{"compound": "Ag2 P1 Se1", "space_group": "R-3m", "method": "DFT-PBEsol", "formation enthalpy [eV per atom]": 0.18}
{"compound": "cubic monostrontium ruthenate", "method": "DFT-PBE", "remark": "doubtful: it includes the strain energy of another functional's geometry", "formation enthalpy [eV per atom]": -1.72}
{"compound": "K2BrI", "space_group": "P4/mmm", "method": "DFT-r2SCAN", "formation enthalpy [eV per atom]": -1.95}
{"compound": "PIN", "space_group": "Pmm2", "method": "DFT-PBE", "remark": "doubtful: it includes the strain energy of another functional's geometry", "formation enthalpy [eV per atom]": -1.76}
{"compound": "Ge3Si3N8", "space_group": "R3", "method": "DFT-PBEsol", "remark": "doubtful", "formation enthalpy [eV per atom]": -0.65}
{"compound": "Ca1 O2 Pb1", "space_group": "Pmma", "method": "DFT (LDA)", "formation enthalpy [eV per atom]": -2.32}
{"compound": "Cd1 Ni1 O2", "space_group": "R-3m", "method": "DFT-PBEsol", "formation enthalpy [eV per atom]": -0.78}
{"compound": "Ge1 Si1 Ti2", "space_group": "Pmmm", "method": "DFT-PBEsol", "formation enthalpy [eV per atom]": -0.56}
{"compound": "ZrSi5Ge6", "space_group": "P3m1", "method": "SCAN", "remark": "doubtful: it includes the strain energy of another functional's geometry", "formation enthalpy [eV per atom]": 0.13}
{"compound": "lutetium orthotantalate", "space_group": "P-4m2", "method": "MACE-MPA-0+D3(BJ) (machine-learned potential)", "formation enthalpy [eV per atom]": -3.37}
{"compound": "As3 Cd4 Cu1", "space_group": "P-6m2", "method": "SCAN", "remark": "doubtful: it includes the strain energy of another functional's geometry", "formation enthalpy [eV per atom]": 0.11}
{"compound": "Mo1 Si2 Ti1", "space_group": "Pmc21", "method": "optB88-vdW", "formation enthalpy [eV per atom]": -0.36}
{"compound": "VSnS4", "space_group": "Cmmm", "method": "DFT-PBE", "remark": "doubtful: it includes the strain energy of another functional's geometry", "formation enthalpy [eV per atom]": -0.42}
{"compound": "GeSiO4", "space_group": "C2/m", "method": "revTPSS", "remark": "doubtful: it includes the strain energy of another functional's geometry", "formation enthalpy [eV per atom]": -2.22}
{"compound": "Hf2 Mo1 Si8 W1", "space_group": "C222", "method": "DFT-PBE", "formation enthalpy [eV per atom]": -0.40}
{"compound": "Fe1 Mn6 O12 Sb1", "space_group": "Cm", "method": "PBE+U", "formation enthalpy [eV per atom]": -1.86}